Calculated properties

[HSE06 + SOC] CrB-type TaB: relaxation-time-normalized electrical conductivity of the undoped crystal at 300 K = 410 ×10¹⁸ per Ω m s, relaxation-time-normalized electrical conductivity of the undoped crystal at 600 K = 410 ×10¹⁸ per Ω m s, relaxation-time-normalized electrical conductivity of the undoped crystal at 900 K = 410 ×10¹⁸ per Ω m s
[r2SCAN + SOC] Ir₂CaGe₂ (space group I4/mmm, tetragonal) (remark: The undoped crystal's own electrons and holes change the coefficient by 10 μV/K or more up to 10²¹ per cm³ at 300 K, up to 10²¹ at 600 K and up to 10²¹ at 900 K, and the second set's often at heavier doping and lower temperature too. Those values, of which some even have their sign reversed, hang on the overlap, and on giving electrons and holes the same relaxation time): relaxation-time-normalized electrical conductivity of the undoped crystal at 300 K = 360 ×10¹⁸ per Ω m s, relaxation-time-normalized electrical conductivity of the undoped crystal at 600 K = 360 ×10¹⁸ per Ω m s, relaxation-time-normalized electrical conductivity of the undoped crystal at 900 K = 360 ×10¹⁸ per Ω m s